First-principles data

| Formula | Symmetry | System | Theory | Surface energy γ [J m-2] |
|---|---|---|---|---|
| BaAg2S2 | P-3m1 | (10-12) surface, ending in S over Ag | r2SCAN meta-GGA | 0.4 |
| ullmannite-type PdSbS | - | (210) surface, outermost layer S (out of Sb2S2), subsurface half a layer of Pd, Sb2S (out of Sb2S2) and Pd | r2SCAN meta-GGA | 0.7 |
| Ca2Sb2O2Se3 | C2/m, No. 12 | (100) surface, outermost layer half a layer of Se, subsurface Ca | r2SCAN meta-GGA | 0.3 |
| Sc4SiTe3 | P2/c | (100) surface, ending in half a plane of Te over 2 Sc | r2SCAN meta-GGA | 0.9 |
| Sc5CP2 | Pbam | (100) surface, ending in Sc over Sc and P | r2SCAN meta-GGA | 1.0 |
| MgP2 | P43212, No. 96 | (101) surface, outermost layer MgP, subsurface P | r2SCAN meta-GGA | 0.8 |
| Fe2(SO4)3 | R-3 | (10-14) surface, ending in O over Fe2O3 | r2SCAN+U | 0.6 |
| Nb2ZrC3 | Immm, No. 71 | (001) surface, outermost layer half a layer of ZrC, subsurface NbC | r2SCAN meta-GGA | 2.4 |
| gamma-TiCu | P4/nmm | (100) surface, ending in half a plane of TiCu over TiCu | r2SCAN meta-GGA | 2.4 |
| Be2ZnSe3 | Cc, No. 9 | (010) surface, outermost layer ZnBeSe, subsurface Se | r2SCAN meta-GGA | 0.5 |
| NiCoSi | Pnma, No. 62 | (013) surface, outermost layer NiCoSi, subsurface NiCoSi | r2SCAN meta-GGA | 2.0 |
| BeNaB3O6 | Pna21, No. 33 | (010) surface, outermost layer O, subsurface Be | r2SCAN meta-GGA | 1.1 |
| LuTlSe2 | R-3m, No. 166 | (0001) surface, outermost layer half a layer of Tl, subsurface Se | r2SCAN+rVV10 | 0.3 |
| Sr3Ba2Sb4 | P21/c, No. 14 | (100) surface, outermost layer Sb, subsurface Ba | r2SCAN+rVV10 | 0.7 |
| PtPu | Cmcm, No. 63 | (110) surface, outermost layer Pt, subsurface Pu | r2SCAN meta-GGA | 1.3 |
| Hf3Gd4O12 | P-1, No. 2 | (111) surface, outermost layer O, subsurface O and O | r2SCAN meta-GGA | 1.0 |
| ZnYGe | P63/mmc, No. 194 | (10-10) surface, outermost layer half a layer of Y, subsurface ZnGe | r2SCAN meta-GGA | 1.6 |
| UH12C8O6 | P-1 | (011) surface, ending in H over C and 2 H | r2SCAN+rVV10 | 1.0 |
| Li5NbO5 | C2/m | (001) surface, ending in half a plane of Li over Li and O | r2SCAN meta-GGA | 0.8 |
| IrSc3C4 | Immm, No. 71 | (112) surface, outermost layer C, subsurface Sc | r2SCAN meta-GGA | 1.6 |
| Bi4Sb2S9 | C2/c | (11-2) surface, ending in 3 S over 3 S and Bi4Sb2 | r2SCAN+rVV10 | 0.2 |
| CuLa2CsSe4 | Cmcm, No. 63 | (001) surface, outermost layer half a layer of CsCuSe, subsurface Se | r2SCAN+rVV10 | 0.6 |
| Ag2PdCa3 | P4/mmm, No. 123 | (101) surface, outermost layer CaAg, subsurface CaPd | r2SCAN meta-GGA | 0.8 |
| CoWB | Pnma, No. 62 | (100) surface, outermost layer B, subsurface Co | r2SCAN meta-GGA | 4.0 |